crystal	case	method	remark	result
Si<sub>0.5</sub>Ge<sub>0.5</sub>(100), mixed dimers with OH on Si and H on Ge, on alternate sides of the dimer row	recoil ejection of GeH from the surface, kick along the outward normal to the group GeH as a whole, which has 2 Ge-Ge and 1 Ge-Si bonds to the surface and whose Ge lies 2.09 Å below the highest atom, 1.22 nm² cell at 0 K, one trajectory after a recoil of 8.068 eV, the departing fragment being the kicked atoms with any ligands that hung on them, less any that have broken away	r2SCAN molecular dynamics	-	surface-normal kinetic energy of the escaping fragment at 11.8 fs 7.15 eV; surface-normal kinetic energy of the escaping fragment at 23.8 fs 5.35 eV; surface-normal kinetic energy of the escaping fragment at 38.8 fs 3.38 eV; surface-normal kinetic energy of the escaping fragment at 57.61 fs 2.14 eV; surface-normal kinetic energy of the escaping fragment at 81.94 fs 1.37 eV; surface-normal kinetic energy of the escaping fragment at 108.11 fs 1.19 eV
AlN (0001) bearing three F atoms for each four Al atoms of the top layer	recoil ejection of AlF from the surface, outward-normal kick to the whole AlF group incl. shared ligands, 3 Al-N and 1 F-Al bonds to the surface, Al 1.81 Å below the highest atom, 1.00 nm² cell, 0 K, one trajectory, 13.7 eV recoil, departing fragment = kicked atoms plus ligands that stayed on them, minus any that broke away	r2SCAN molecular dynamics	-	surface-normal kinetic energy of the escaping fragment at 104.63 fs 1.12 eV; surface-normal kinetic energy of the escaping fragment at 127.31 fs 0.71 eV; surface-normal kinetic energy of the escaping fragment at 163.78 fs 0.78 eV
reconstructed amorphous Si<sub>3</sub>N<sub>4</sub> with NH<sub>2</sub> and NH, plus 6.9 HCl per nm²	recoil ejection of SiCl2 from the surface, centre-of-mass kick of 28.07 eV on SiCl<sub>2</sub> along the outward normal, anchored by 2 Si-N bonds, Si 4.09 Å under the highest atom, 1.16 nm² cell, 0 K, one trajectory, fragment defined as the kicked atoms plus attached ligands, excluding any that came off	r2SCAN molecular dynamics	a learned potential made the glass	surface-normal kinetic energy of the escaping fragment at 7.3 fs 25.95 eV; surface-normal kinetic energy of the escaping fragment at 14.65 fs 22.34 eV; surface-normal kinetic energy of the escaping fragment at 22.08 fs 18.96 eV; surface-normal kinetic energy of the escaping fragment at 31.04 fs 15.95 eV; surface-normal kinetic energy of the escaping fragment at 40.45 fs 14.17 eV; surface-normal kinetic energy of the escaping fragment at 50.54 fs 12.52 eV